At the r2SCAN+rVV10 level, a gain peak (mostly the antisymmetric C-H stretch of CH3 bonded to Si) in the infrared difference spectrum (after less before, reacting groups only, field normal to the surface, 20 cm-1 line width) of the step Si-H* + SiMe3(NMe2) → Si-SiMe3* + HNMe2 on H-terminated Si(100)-(2×1) (one H per dimer atom) (1.2 nm² per periodic cell) (remark: not checked against measurements; the product may have lower forms) shows an IR intensity gain per cell, expressed as a single line of equal peak height of 15 km/mol.

At the r2SCAN+rVV10 level, a gain peak (mostly the antisymmetric C-H stretch of CH3 bonded to N; the highest in wavenumber of 3 such) in the infrared difference spectrum (after less before, reacting groups only, field normal to the surface, 20 cm-1 line width) of the step Hf(NMe2)4 → Hf(NMe2)3* + NMe2* on bare GaN(10-10) (1.0 nm² per periodic cell) (remark: not checked against measurements; the product may have lower forms) shows an IR intensity gain per cell, expressed as a single line of equal peak height of 19 km/mol.